Relaxed structures from a DFT study of interstitial H in amorphous Sn-Zn oxide (Sn:Zn = 1:1)

They can include metastable forms and reference structures, such as a clean host or a free molecule. Learned potentials proposed many of the starting structures, and made any amorphous part.

A periodic cell (O93Sn31Zn31), relaxed in r2SCAN:
155
Lattice="12.4206 0 0 0 12.4206 0 0 0 12.4206" pbc="T T T"
O 3.264 2.061 0.097
Zn 6.489 11.122 0.133
Zn 11.393 6.885 0.21
Sn 2.691 5.554 0.297
Zn 12.305 9.951 0.345
O 11.149 11.501 0.282
O 1.186 4.131 0.377
O 4.674 6.251 0.442
Zn 8.567 8.574 0.398
O 8.462 10.662 0.395
O 3.013 9.144 0.616
Zn 2.828 11.209 0.611
O 11.21 2.264 1.101
Sn 12.26 0.513 1.229
O 11.353 5.239 1.266
Sn 5.451 4.615 1.381
O 8.222 5.253 1.43
O 8.369 1.106 1.601
O 9.883 7.556 1.611
O 1.174 11.437 1.643
Zn 9.328 2.708 1.727
O 6.898 8.199 1.67
O 1.883 6.69 1.751
Zn 6.466 1.225 1.863
Sn 12.414 3.68 1.944
O 3.361 4.327 1.916
O 6.438 11.5 2.039
O 3.704 0.193 2.149
O 1.162 1.94 2.153
Sn 3.215 2.157 2.192
O 5.269 2.708 2.169
O 11.876 9.351 2.152
Zn 8.59 11.664 2.246
Sn 2.825 8.378 2.427
Sn 9.874 5.645 2.515
Zn 7.09 6.663 2.92
O 11.484 12.337 3.04
O 10.024 3.718 3.209
O 5.881 5.208 3.175
Zn 6.948 9.372 3.211
Sn 10.551 8.466 3.339
O 3.862 9.988 3.336
Sn 0.293 10.734 3.349
Zn 2.567 5.538 3.412
O 8.96 9.767 3.368
Sn 4.974 11.695 3.417
O 0.682 4.449 3.591
O 3.776 7.13 3.613
O 11.308 6.661 3.767
O 1.536 9.094 3.858
O 5.654 1.056 4.146
O 8.604 5.948 4.059
Zn 5.716 3.51 4.159
O 2.826 2.263 4.316
O 8.764 12.242 4.299
O 7.491 2.904 4.491
O 6.337 10.684 4.511
Zn 10.502 0.599 4.638
O 6.772 7.851 4.589
O 11.315 9.857 4.68
O 1.424 11.661 4.719
Zn 1.148 1.164 4.86
Sn 8.91 4.163 5.022
Zn 4.889 7.559 5.046
Zn 7.413 1.025 5.115
Sn 12.405 5.545 5.221
Sn 2.817 10.152 5.177
O 11.773 1.796 5.284
O 2.071 5.538 5.326
Sn 9.207 10.426 5.332
Zn 4.244 1.358 5.471
O 4.09 11.739 5.501
O 4.454 4.025 5.593
O 9.486 8.253 5.628
O 10.73 4.596 5.72
Sn 2.413 3.675 6.109
Zn 12.352 9.108 6.13
O 4.417 9.191 6.144
Sn 7.729 7.317 6.285
O 10.318 11.773 6.331
O 12.234 7.148 6.476
Sn 5.799 10.791 6.468
O 9.174 2.745 6.578
O 7.711 9.999 6.576
O 1.829 1.744 6.688
O 0.487 4.022 6.717
O 8.191 5.348 6.657
O 1.701 9.509 6.667
O 6.671 0.228 6.841
O 5.686 6.759 6.751
Sn 11.235 2.846 6.921
Sn 5.053 4.924 7.336
O 4.332 1.561 7.39
Zn 10.41 7.762 7.357
O 6.421 3.498 7.589
O 11.253 9.588 7.734
O 3.207 4.197 7.902
Zn 1.103 7.327 7.928
O 3.012 6.982 7.985
Zn 4.441 8.247 7.992
Sn 11.393 11.589 8.009
Sn 2.662 0.719 8.164
O 11.011 1.189 8.238
Sn 8.375 3.875 8.177
O 8.315 7.901 8.177
Sn 6.092 1.517 8.372
O 5.831 9.809 8.354
O 3.538 11.364 8.431
O 10.418 4.016 8.525
Zn 7.915 9.809 8.547
Zn 2.022 10.117 8.478
O 0.958 11.948 8.454
O 7.934 2.047 9.039
Zn 9.264 0.737 9.102
O 10.762 7.018 9.104
O 0.859 5.705 9.151
O 4.95 5.622 9.274
Sn 2.878 5.586 9.428
O 0.961 8.734 9.357
O 8.739 11.266 9.419
O 5.679 0.03 9.718
O 7.838 4.873 9.835
Sn 11.479 5.191 9.765
Zn 11.5 8.847 9.912
O 3.564 9.087 9.853
O 2.623 1.445 10.02
O 5.267 2.565 9.964
Zn 8.948 7.4 10.027
Sn 4.84 10.614 10.005
O 11.392 11.132 9.984
Zn 5.873 4.347 10.336
O 12.218 3.403 10.541
Zn 0.648 12.024 10.532
O 2.965 4.276 10.981
O 9.818 9.037 11.042
O 9.623 0.773 11.083
O 2.539 6.78 11.13
Sn 4.591 1.168 11.21
Sn 2.005 8.697 11.155
Sn 9.731 11.113 11.249
Sn 1.633 2.741 11.319
O 10.277 5.772 11.309
Zn 10.825 2.342 11.434
O 5.982 9.646 11.416
O 1.441 10.594 11.521
O 7.758 7.067 11.595
O 4.037 11.694 11.604
O 0.5 1.096 11.776
Sn 8.361 5.067 11.844
Zn 8.028 1.55 11.925
O 0.083 8.208 11.875
O 9.109 3.198 12.103
O 6.459 4.161 12.16
O 6.283 0.829 12.286
Zn 5.937 7.839 12.324

A periodic cell (O93Sn31Zn31), relaxed in HSE06:
155
Lattice="12.4206 0 0 0 12.4206 0 0 0 12.4206" pbc="T T T"
O 3.27 2.067 0.091
Zn 6.501 11.126 0.125
Zn 11.395 6.873 0.2
Sn 2.684 5.562 0.288
Zn 12.315 9.954 0.332
O 11.169 11.516 0.261
O 1.187 4.141 0.368
O 4.656 6.24 0.432
Zn 8.584 8.575 0.403
O 8.475 10.677 0.393
O 2.991 9.139 0.622
Zn 2.825 11.202 0.598
O 11.223 2.265 1.118
Sn 12.269 0.517 1.228
O 11.368 5.239 1.287
Sn 5.415 4.61 1.368
O 8.272 5.275 1.426
O 8.345 1.134 1.617
O 9.909 7.557 1.613
O 1.18 11.456 1.642
Zn 9.331 2.724 1.73
O 1.9 6.695 1.746
O 6.911 8.193 1.668
Zn 6.433 1.225 1.853
Sn 0.011 3.682 1.928
O 3.348 4.324 1.899
O 6.43 11.509 2.034
O 1.173 1.953 2.129
O 11.896 9.368 2.142
O 3.718 0.204 2.155
Sn 3.215 2.153 2.19
O 5.248 2.718 2.167
Zn 8.55 11.689 2.258
Sn 2.828 8.38 2.427
Sn 9.899 5.647 2.533
Zn 7.118 6.641 2.91
O 11.508 12.334 3.034
O 5.883 5.207 3.139
O 10.006 3.726 3.223
Zn 6.964 9.334 3.238
Sn 10.583 8.476 3.309
O 3.856 9.998 3.329
Sn 0.309 10.739 3.34
Zn 2.561 5.546 3.402
O 8.974 9.725 3.398
Sn 4.977 11.69 3.413
O 0.654 4.455 3.579
O 3.767 7.145 3.618
O 11.301 6.678 3.784
O 1.548 9.107 3.842
O 5.652 1.041 4.137
O 8.619 5.94 4.059
Zn 5.72 3.537 4.159
O 2.824 2.269 4.309
O 8.767 12.21 4.308
O 7.481 2.918 4.528
O 6.32 10.664 4.5
Zn 10.518 0.556 4.644
O 6.785 7.822 4.615
O 11.331 9.835 4.66
O 1.434 11.655 4.706
Zn 1.154 1.159 4.879
Sn 8.912 4.168 5.023
Zn 7.409 1.018 5.106
Zn 4.897 7.556 5.051
Sn 12.404 5.529 5.222
Sn 2.826 10.156 5.165
O 11.77 1.771 5.306
O 2.057 5.51 5.312
Sn 9.213 10.393 5.34
Zn 4.243 1.35 5.472
O 4.095 11.729 5.497
O 4.45 4.017 5.61
O 10.735 4.588 5.713
O 9.467 8.255 5.687
Sn 2.415 3.672 6.111
Zn 12.367 9.092 6.118
O 4.418 9.196 6.134
Sn 7.725 7.3 6.313
O 10.34 11.723 6.321
O 12.248 7.131 6.471
Sn 5.8 10.796 6.452
O 9.179 2.763 6.577
O 1.712 9.528 6.648
O 7.706 10.038 6.575
O 1.86 1.745 6.686
O 0.483 3.996 6.699
O 8.207 5.347 6.665
O 6.639 0.235 6.835
O 5.686 6.733 6.757
Sn 11.225 2.841 6.912
Sn 5.043 4.917 7.347
O 4.329 1.558 7.402
Zn 10.426 7.766 7.365
O 6.415 3.513 7.613
O 11.289 9.591 7.736
O 3.194 4.214 7.894
Zn 1.096 7.31 7.944
O 3.007 6.98 8.006
Zn 4.42 8.264 7.989
Sn 11.399 11.588 8.004
Sn 2.66 0.733 8.179
O 10.988 1.173 8.207
Sn 8.374 3.868 8.173
O 8.268 7.912 8.192
O 5.803 9.846 8.34
Sn 6.082 1.518 8.373
O 10.42 4.008 8.518
Zn 7.881 9.829 8.545
Zn 1.992 10.134 8.467
O 3.505 11.38 8.459
O 0.944 11.972 8.451
O 7.927 2.039 9.001
Zn 9.255 0.729 9.112
O 10.752 7.004 9.106
O 0.853 5.693 9.165
O 4.936 5.597 9.278
Sn 2.875 5.583 9.432
O 0.965 8.734 9.358
O 8.733 11.261 9.441
O 5.659 0.037 9.712
O 7.862 4.848 9.846
Sn 11.475 5.175 9.756
Zn 11.502 8.839 9.915
O 3.561 9.099 9.86
O 2.618 1.474 10.015
O 5.276 2.557 9.975
Zn 8.94 7.405 10.017
Sn 4.82 10.629 10.001
O 11.378 11.146 9.971
Zn 5.898 4.339 10.335
O 12.22 3.403 10.548
Zn 0.629 12.025 10.542
O 2.944 4.285 10.982
O 9.825 9.05 11.049
O 9.619 0.772 11.09
O 2.534 6.782 11.126
Sn 2.004 8.694 11.145
Sn 4.588 1.171 11.209
Sn 9.735 11.117 11.248
Sn 1.634 2.747 11.322
O 10.299 5.742 11.308
Zn 10.822 2.348 11.448
O 5.964 9.663 11.406
O 1.44 10.585 11.509
O 7.774 7.061 11.593
O 4.022 11.711 11.588
O 0.512 1.106 11.786
Sn 8.377 5.07 11.852
O 0.092 8.203 11.868
Zn 8.036 1.544 11.953
O 9.108 3.204 12.114
O 6.47 4.196 12.178
O 6.274 0.831 12.277
Zn 5.954 7.844 12.319

A periodic cell (HO93Sn31Zn31, charge +1), relaxed in r2SCAN:
156
Lattice="12.4206 0 0 0 12.4206 0 0 0 12.4206" pbc="T T T"
O 3.235 2.037 0.11
Zn 6.447 11.125 0.134
Sn 2.636 5.513 0.266
Zn 12.378 10.056 0.308
O 1.129 4.094 0.393
O 4.601 6.257 0.446
Zn 8.574 8.574 0.415
O 8.434 10.681 0.361
O 11.096 11.479 0.356
O 3.125 9.153 0.599
Zn 2.85 11.227 0.62
O 11.17 2.289 0.992
Sn 12.21 0.528 1.241
O 11.505 5.517 1.206
Zn 12.379 7.314 1.256
Sn 5.378 4.612 1.363
O 8.454 4.882 1.357
O 8.375 1.184 1.585
Zn 9.252 2.862 1.612
O 1.112 11.356 1.587
O 1.841 6.777 1.692
O 6.788 8.212 1.664
Zn 6.471 1.276 1.833
O 3.311 4.349 1.915
O 9.54 7.601 1.886
Sn 12.294 3.693 1.984
O 6.424 11.545 2.039
O 11.83 9.102 2.146
O 3.634 0.178 2.187
O 1.082 1.937 2.183
Sn 3.149 2.152 2.204
O 5.209 2.706 2.153
Zn 8.61 11.732 2.202
Sn 2.979 8.398 2.406
Sn 9.924 5.694 2.452
Zn 7.079 6.72 2.939
O 10.33 3.772 3.049
O 11.466 12.264 3.026
O 5.96 5.189 3.11
Zn 6.91 9.44 3.168
Sn 0.266 10.627 3.294
O 8.907 9.905 3.364
O 3.961 9.966 3.363
Sn 4.976 11.752 3.433
O 0.723 4.545 3.532
Zn 2.559 5.517 3.454
Sn 10.381 8.454 3.515
O 3.802 7.07 3.589
O 11.354 6.684 3.741
O 1.6 9.069 3.773
O 8.617 5.899 3.979
Zn 5.728 3.501 4.135
O 5.623 1.128 4.184
O 2.779 2.267 4.316
O 8.743 12.354 4.3
O 7.558 2.936 4.366
O 6.36 10.759 4.523
Zn 10.525 0.579 4.625
O 6.766 7.88 4.561
O 1.411 11.607 4.645
O 11.325 9.873 4.652
Zn 1.132 1.098 4.865
Sn 8.91 4.197 5.021
Zn 4.882 7.575 5.047
Zn 7.403 1.103 5.129
Sn 12.394 5.549 5.219
Sn 2.8 10.143 5.158
O 11.773 1.79 5.263
Sn 9.089 10.547 5.306
O 2.051 5.547 5.372
Zn 4.19 1.375 5.485
O 9.476 8.279 5.535
O 4.061 11.744 5.495
O 4.438 4.043 5.554
O 10.732 4.559 5.681
Sn 2.383 3.662 6.115
Zn 12.291 9.136 6.142
O 4.404 9.198 6.149
Sn 7.719 7.374 6.269
O 10.294 11.746 6.337
O 12.165 7.138 6.5
O 7.658 9.924 6.535
Sn 5.768 10.811 6.467
O 9.134 2.751 6.558
O 8.197 5.389 6.626
O 1.679 9.447 6.633
O 1.811 1.719 6.675
O 0.457 3.997 6.715
O 5.697 6.785 6.741
O 6.676 0.235 6.843
Sn 11.215 2.797 6.913
Sn 5.025 4.95 7.303
O 4.289 1.517 7.402
O 6.393 3.514 7.544
Zn 10.41 7.748 7.453
O 11.238 9.531 7.748
O 3.208 4.169 7.894
O 3.022 6.946 7.941
Zn 1.132 7.346 7.869
Zn 4.406 8.262 8.006
Sn 8.347 3.897 8.146
O 8.382 7.924 8.143
Sn 11.194 11.499 8.134
Sn 2.603 0.681 8.166
O 10.968 1.162 8.244
Sn 6.053 1.532 8.357
O 5.864 9.856 8.352
Zn 1.878 10.142 8.443
O 0.865 11.935 8.426
O 10.399 3.998 8.493
Zn 7.934 9.854 8.491
O 3.463 11.315 8.47
O 7.88 2.088 9.035
Zn 9.219 0.816 9.09
O 0.863 5.705 9.088
O 10.701 6.943 9.241
O 9.051 11.242 9.171
O 4.932 5.627 9.254
Sn 2.864 5.571 9.41
O 0.968 8.695 9.374
O 5.675 0.028 9.701
Sn 11.527 5.12 9.712
O 7.813 4.946 9.773
O 3.653 9.006 9.853
O 2.603 1.388 10.037
O 5.227 2.569 9.953
Zn 8.856 7.42 10.026
Sn 4.836 10.607 9.999
Zn 11.544 8.675 10.12
O 11.484 11.014 10.099
Zn 5.825 4.347 10.316
O 12.252 3.328 10.459
Zn 0.71 12.026 10.494
O 9.601 0.681 11.046
O 2.926 4.25 10.972
O 9.758 9.011 11.049
O 2.499 6.754 11.113
Sn 2.079 8.711 11.136
Sn 4.578 1.162 11.202
Sn 9.768 11.071 11.248
Zn 10.823 2.281 11.349
Sn 1.609 2.701 11.333
O 10.385 5.454 11.382
O 6.025 9.636 11.383
O 1.577 10.633 11.474
O 7.808 6.995 11.648
O 4.12 11.675 11.646
O 0.483 1.051 11.784
O 9.064 3.104 11.841
Sn 8.324 4.976 11.772
Zn 8.019 1.482 11.894
O 0.208 8.278 11.974
O 6.412 4.189 12.146
O 6.267 0.844 12.281
H 10.908 5.43 12.261
Zn 5.888 7.869 12.327

A periodic cell (HO93Sn31Zn31, charge +1), relaxed in HSE06:
156
Lattice="12.4206 0 0 0 12.4206 0 0 0 12.4206" pbc="T T T"
O 3.244 2.05 0.105
Zn 6.463 11.137 0.126
Sn 2.631 5.52 0.258
Zn 12.399 10.062 0.309
O 11.124 11.492 0.334
O 1.129 4.103 0.383
O 4.585 6.246 0.437
Zn 8.598 8.572 0.43
O 8.449 10.699 0.356
O 3.113 9.148 0.604
Zn 2.851 11.219 0.608
O 11.197 2.271 0.97
Sn 12.234 0.529 1.235
O 11.512 5.538 1.192
Zn 12.389 7.321 1.243
Sn 5.35 4.615 1.36
O 8.482 4.912 1.36
O 8.352 1.208 1.596
Zn 9.276 2.864 1.599
O 1.117 11.357 1.586
O 1.852 6.785 1.679
O 6.802 8.208 1.662
Zn 6.44 1.28 1.816
O 3.3 4.349 1.899
O 9.544 7.592 1.92
Sn 12.298 3.701 1.962
O 6.416 11.561 2.037
O 11.832 9.103 2.147
O 3.645 0.196 2.195
O 1.091 1.952 2.162
Sn 3.145 2.157 2.201
O 5.19 2.72 2.155
Zn 8.572 11.751 2.215
Sn 2.978 8.402 2.404
Sn 9.955 5.685 2.464
Zn 7.114 6.699 2.931
O 10.395 3.768 2.982
O 11.489 12.261 3.014
O 5.958 5.191 3.087
Zn 6.918 9.413 3.186
Sn 0.272 10.624 3.285
Zn 2.539 5.527 3.441
O 8.911 9.887 3.386
O 3.953 9.979 3.354
Sn 4.975 11.754 3.43
O 0.709 4.564 3.508
Sn 10.393 8.453 3.522
O 3.787 7.084 3.59
O 11.345 6.684 3.763
O 1.611 9.08 3.755
O 8.638 5.867 3.977
Zn 5.723 3.516 4.129
O 5.617 1.119 4.182
O 2.775 2.28 4.309
O 8.741 12.33 4.314
O 7.55 2.956 4.415
O 6.343 10.748 4.516
Zn 10.541 0.531 4.625
O 6.78 7.849 4.574
O 11.343 9.86 4.638
O 1.418 11.602 4.625
Zn 1.137 1.094 4.878
Zn 4.888 7.567 5.049
Zn 7.393 1.092 5.123
Sn 8.87 4.225 5.082
Sn 2.804 10.149 5.14
Sn 12.386 5.524 5.213
O 11.766 1.749 5.295
Sn 9.075 10.524 5.311
O 2.032 5.52 5.364
Zn 4.178 1.372 5.487
O 9.469 8.287 5.549
O 4.063 11.735 5.492
O 4.437 4.031 5.578
O 10.73 4.512 5.635
Sn 2.382 3.662 6.119
Zn 12.307 9.112 6.129
O 4.404 9.202 6.138
Sn 7.71 7.391 6.295
O 10.285 11.696 6.339
O 12.166 7.112 6.494
O 7.635 9.914 6.523
Sn 5.758 10.814 6.453
O 9.124 2.776 6.588
O 1.69 9.466 6.61
O 1.851 1.719 6.67
O 0.443 3.969 6.692
O 8.212 5.414 6.662
O 5.699 6.764 6.743
O 6.656 0.228 6.846
Sn 11.199 2.788 6.905
Sn 5.019 4.944 7.316
O 4.291 1.506 7.414
Zn 10.416 7.761 7.462
O 6.395 3.53 7.572
O 11.274 9.533 7.746
O 3.196 4.185 7.887
Zn 1.114 7.319 7.888
O 3.01 6.942 7.959
Zn 4.368 8.285 8.003
Sn 11.186 11.493 8.132
Sn 2.602 0.691 8.18
O 10.943 1.146 8.214
Sn 8.344 3.889 8.175
O 8.378 7.942 8.151
O 5.841 9.895 8.34
Sn 6.044 1.529 8.362
Zn 1.838 10.161 8.422
O 0.85 11.961 8.422
O 10.402 4.001 8.488
Zn 7.904 9.875 8.486
O 3.429 11.325 8.498
O 7.87 2.075 9.021
Zn 9.209 0.802 9.089
O 0.859 5.682 9.104
O 10.715 6.937 9.248
O 9.063 11.23 9.171
O 4.917 5.606 9.256
Sn 2.861 5.568 9.414
O 0.98 8.695 9.372
O 5.657 0.035 9.698
Sn 11.525 5.104 9.713
O 7.822 4.922 9.797
O 3.666 9.01 9.864
O 2.607 1.42 10.029
O 5.235 2.561 9.962
Zn 8.88 7.429 10.035
Sn 4.819 10.623 9.997
Zn 11.559 8.668 10.135
O 11.479 11.021 10.088
Zn 5.834 4.341 10.325
O 12.252 3.324 10.467
Zn 0.705 12.023 10.496
O 9.594 0.675 11.043
O 2.908 4.259 10.973
O 2.495 6.756 11.109
Sn 2.086 8.71 11.124
O 9.773 9.024 11.068
Sn 4.57 1.168 11.199
Sn 1.611 2.706 11.338
Sn 9.783 11.076 11.252
Zn 10.817 2.283 11.359
O 10.389 5.435 11.375
O 6.013 9.66 11.373
O 1.583 10.621 11.46
O 7.827 6.993 11.647
O 4.103 11.693 11.628
O 0.525 1.046 11.793
Sn 8.327 4.981 11.791
Zn 8.024 1.477 11.913
O 9.057 3.111 11.858
O 0.223 8.286 11.965
O 6.415 4.22 12.167
H 10.909 5.441 12.249
O 6.256 0.847 12.268
Zn 5.909 7.883 12.321

A periodic cell (HO93Sn31Zn31, charge +1), relaxed in r2SCAN:
156
Lattice="12.4206 0 0 0 12.4206 0 0 0 12.4206" pbc="T T T"
O 3.259 2.124 0.108
Zn 6.474 11.178 0.119
Zn 5.3 8.261 0.197
Zn 11.94 9.797 0.217
O 1.099 4.168 0.336
Sn 2.628 5.552 0.251
Zn 8.552 8.538 0.29
O 8.396 10.705 0.335
O 11.115 11.562 0.35
O 4.53 6.333 0.527
O 3.282 9.082 0.585
Zn 2.77 11.211 0.564
O 11.203 2.294 1.054
Sn 12.292 0.516 1.247
O 11.412 5.452 1.285
Sn 5.38 4.694 1.373
Zn 12.356 7.219 1.378
O 8.236 5.241 1.453
O 6.732 8.302 1.547
O 8.323 1.126 1.605
Zn 9.302 2.716 1.716
O 1.827 6.772 1.728
O 1.221 11.447 1.698
Zn 6.428 1.265 1.928
O 3.288 4.366 1.913
Sn 12.356 3.706 1.957
O 9.455 7.638 1.964
O 11.832 9.105 2.12
O 6.414 11.447 2.056
O 3.722 0.235 2.153
O 1.135 1.987 2.163
Sn 3.195 2.182 2.204
O 5.24 2.791 2.161
Zn 8.624 11.699 2.184
Sn 2.923 8.415 2.435
Sn 9.849 5.729 2.538
Zn 7.105 6.771 2.759
O 11.486 12.284 3.019
O 10.099 3.781 3.126
O 5.914 5.301 3.131
Zn 6.936 9.512 3.085
O 8.928 9.997 3.348
Sn 0.283 10.649 3.281
O 3.903 9.986 3.366
Sn 4.969 11.726 3.442
O 0.687 4.548 3.541
Zn 2.581 5.52 3.452
Sn 10.372 8.516 3.513
O 3.775 7.101 3.596
O 11.337 6.711 3.741
O 1.564 9.067 3.805
O 5.655 1.108 4.108
Zn 5.736 3.599 4.108
O 8.569 5.942 4.159
O 2.799 2.267 4.33
O 8.75 12.415 4.323
O 7.501 2.946 4.4
O 6.8 7.936 4.434
O 6.364 10.752 4.55
Zn 10.551 0.604 4.608
O 11.357 9.893 4.633
O 1.387 11.599 4.705
Zn 1.176 1.099 4.854
Sn 8.952 4.11 5.002
Zn 4.945 7.603 4.974
Zn 7.387 1.114 5.143
O 11.822 1.826 5.201
Sn 12.403 5.563 5.235
Sn 2.797 10.161 5.188
Sn 9.063 10.613 5.315
O 2.061 5.535 5.353
Zn 4.277 1.409 5.469
O 4.45 3.998 5.545
O 9.463 8.35 5.472
O 4.067 11.77 5.47
O 10.76 4.551 5.677
Sn 7.815 7.161 6.001
Sn 2.396 3.651 6.114
Zn 12.317 9.133 6.112
O 4.421 9.198 6.114
O 10.353 11.792 6.295
O 9.193 2.673 6.514
O 12.158 7.152 6.51
Sn 5.768 10.825 6.487
O 5.778 6.684 6.565
O 7.702 10.125 6.634
O 1.776 1.73 6.702
O 0.483 4.025 6.742
O 8.257 5.269 6.657
O 1.691 9.446 6.67
O 6.613 0.281 6.836
Sn 11.271 2.783 6.883
Sn 5.083 4.924 7.256
O 4.297 1.613 7.391
Zn 10.395 7.823 7.445
O 6.429 3.486 7.569
O 11.219 9.593 7.678
O 3.238 4.228 7.867
Zn 1.099 7.371 7.912
O 8.36 7.842 7.943
O 3.016 7.028 7.974
Zn 4.416 8.298 7.951
Sn 11.407 11.563 8
Sn 8.402 3.792 8.127
Sn 2.652 0.708 8.153
O 11.011 1.167 8.19
O 3.578 11.364 8.304
Sn 6.06 1.541 8.377
O 5.803 9.774 8.367
O 10.436 3.942 8.474
Zn 7.904 9.745 8.526
Zn 1.98 10.085 8.488
O 0.987 11.893 8.479
O 7.942 2.009 9.005
Zn 9.258 0.665 9.08
O 0.89 5.723 9.135
O 4.997 5.66 9.189
O 10.633 6.854 9.199
Sn 2.918 5.603 9.389
O 0.813 8.687 9.411
O 8.692 11.179 9.473
Zn 8.582 6.897 9.616
O 5.651 0.062 9.728
Sn 11.559 5.06 9.688
O 7.93 4.92 9.764
O 3.422 9.192 9.799
O 2.659 1.493 9.989
O 5.313 2.596 9.996
Sn 4.775 10.667 9.963
O 11.333 11.334 9.976
Zn 11.457 8.363 10.248
Zn 5.853 4.397 10.302
O 12.246 3.271 10.462
Zn 0.633 11.965 10.579
O 2.94 4.291 10.957
O 9.556 0.805 11.069
O 2.638 6.804 11.085
Sn 1.956 8.677 11.142
Sn 4.55 1.202 11.209
Sn 1.63 2.721 11.313
Sn 9.737 11.166 11.267
Zn 10.77 2.339 11.413
O 10.459 5.324 11.38
O 5.844 9.733 11.419
O 8.086 7.023 11.469
O 10.196 9.184 11.471
O 3.875 11.753 11.515
O 1.317 10.502 11.632
O 0.593 1.044 11.822
Zn 7.96 1.509 11.94
Sn 8.351 5.055 11.87
O 0.226 7.993 12.022
O 9.01 3.169 12.118
O 6.403 4.324 12.132
O 6.202 0.839 12.338
H 10.966 5.336 12.253

A periodic cell (HO93Sn31Zn31, charge +1), relaxed in r2SCAN:
156
Lattice="12.4206 0 0 0 12.4206 0 0 0 12.4206" pbc="T T T"
O 3.256 2.116 0.101
Zn 6.485 11.175 0.125
Sn 2.635 5.553 0.248
Zn 5.298 8.263 0.197
Zn 11.91 9.736 0.176
O 1.109 4.166 0.339
Zn 8.541 8.532 0.286
O 8.414 10.673 0.338
O 11.138 11.528 0.335
O 4.54 6.322 0.518
O 3.311 9.08 0.591
Zn 2.77 11.193 0.555
O 11.205 2.284 1.055
Sn 12.295 0.502 1.237
O 11.415 5.449 1.281
Sn 5.391 4.685 1.366
O 8.235 5.236 1.443
Zn 12.384 7.21 1.416
O 8.34 1.114 1.6
O 6.722 8.301 1.556
Zn 9.31 2.712 1.712
O 1.229 11.446 1.697
O 1.857 6.748 1.759
Zn 6.443 1.261 1.918
Sn 12.357 3.7 1.949
O 3.3 4.356 1.908
O 9.444 7.643 1.965
O 11.808 9.111 2.13
O 6.426 11.451 2.061
O 3.733 0.237 2.156
O 1.136 1.977 2.156
Sn 3.197 2.18 2.198
O 5.251 2.78 2.152
Zn 8.638 11.692 2.183
Sn 2.943 8.414 2.436
Sn 9.845 5.729 2.525
Zn 7.096 6.772 2.769
O 11.472 12.269 3.006
O 10.097 3.784 3.123
O 5.918 5.291 3.126
Zn 6.926 9.513 3.088
Sn 0.278 10.637 3.273
Zn 2.599 5.522 3.442
O 3.916 9.989 3.377
O 8.924 9.996 3.357
Sn 4.975 11.734 3.447
O 0.691 4.533 3.537
Sn 10.37 8.513 3.518
O 3.797 7.105 3.6
O 11.341 6.709 3.727
O 1.573 9.067 3.793
O 5.66 1.114 4.119
Zn 5.739 3.589 4.101
O 8.568 5.946 4.15
O 8.758 0.004 4.341
O 2.8 2.268 4.325
O 7.508 2.947 4.402
O 6.793 7.945 4.441
Zn 10.566 0.594 4.606
O 11.365 9.877 4.649
O 6.372 10.762 4.56
O 1.381 11.599 4.695
Zn 1.181 1.099 4.85
Sn 8.955 4.117 4.997
Zn 4.935 7.62 4.992
Zn 7.389 1.125 5.154
O 11.823 1.818 5.214
Sn 12.412 5.56 5.215
Sn 2.79 10.166 5.184
O 2.069 5.538 5.338
Sn 9.037 10.621 5.312
Zn 4.277 1.418 5.469
O 4.455 3.988 5.543
O 9.459 8.334 5.483
O 4.063 11.776 5.476
O 10.762 4.563 5.675
Sn 7.79 7.159 6.009
Sn 2.4 3.653 6.102
O 4.411 9.209 6.13
Zn 12.29 9.148 6.156
O 10.38 11.746 6.292
O 9.198 2.683 6.518
O 12.169 7.154 6.489
Sn 5.761 10.833 6.497
O 5.772 6.677 6.561
O 7.697 10.128 6.641
O 1.785 1.732 6.695
O 0.489 4.029 6.725
O 8.262 5.275 6.653
O 1.674 9.462 6.669
O 6.623 0.284 6.845
Sn 11.272 2.797 6.885
Sn 5.081 4.918 7.255
O 4.306 1.613 7.392
Zn 10.364 7.751 7.352
O 6.437 3.49 7.571
O 11.192 9.55 7.795
O 3.237 4.224 7.861
Zn 1.124 7.363 7.883
O 8.332 7.842 7.941
O 3.034 7.02 7.959
Zn 4.419 8.307 7.978
Sn 11.413 11.577 7.999
Sn 2.659 0.714 8.149
Sn 8.41 3.804 8.13
O 11.002 1.168 8.188
O 3.584 11.369 8.316
Sn 6.066 1.546 8.382
O 5.81 9.783 8.372
O 10.446 3.959 8.476
Zn 7.907 9.744 8.531
Zn 2.01 10.093 8.486
O 0.989 11.898 8.457
O 7.946 2.022 9.018
Zn 9.251 0.671 9.078
O 0.899 5.732 9.108
O 10.628 6.883 9.143
O 4.999 5.656 9.185
Sn 2.921 5.602 9.385
O 0.854 8.695 9.383
O 8.708 11.186 9.464
Zn 8.618 6.92 9.627
O 5.658 0.064 9.728
Sn 11.559 5.113 9.682
O 7.936 4.932 9.764
O 3.447 9.179 9.807
Zn 11.38 8.695 9.879
O 2.652 1.477 9.993
O 5.307 2.599 9.995
Sn 4.786 10.666 9.977
O 11.361 11.297 9.968
Zn 5.858 4.4 10.3
O 12.252 3.309 10.456
Zn 0.654 11.975 10.572
O 2.944 4.288 10.952
O 9.578 0.804 11.066
O 2.648 6.799 11.078
Sn 1.947 8.668 11.14
Sn 4.56 1.202 11.213
Sn 1.629 2.728 11.305
Sn 9.742 11.171 11.266
Zn 10.79 2.353 11.405
O 10.453 5.35 11.369
O 10.223 9.188 11.369
O 5.871 9.731 11.419
O 8.082 7.031 11.471
O 3.909 11.75 11.535
O 1.36 10.519 11.595
O 0.566 1.06 11.804
Zn 7.975 1.52 11.928
Sn 8.356 5.058 11.862
O 9.027 3.172 12.11
O 6.413 4.311 12.126
O 0.301 8.011 12.106
H 10.967 5.369 12.237
O 6.224 0.839 12.329
